{"compound": "low-density a-InGaZnO₄ (ρ = 5.53 g/cm³)", "system": "O atom (bonded to 2 In and 2 Zn at 1.99 to 2.16 Å), no defects, quench #4", "method": "LAK on r2SCAN geometries", "remark": "such values missed their lab check; a learned potential made the glass", "quadrupole coupling C_Q of ¹⁷O [MHz]": -1.71}
{"compound": "amorphous mixed oxide of indium, gallium and zinc in the atomic proportions 2:2:1", "system": "O atom (bonded to 2 In and 1 Ga at 1.91 to 2.10 Å), no defects, quench #7", "method": "r2SCAN with semicore states", "remark": "such values missed their lab check; a learned potential made the glass", "quadrupole coupling C_Q of ¹⁷O [MHz]": 5.06}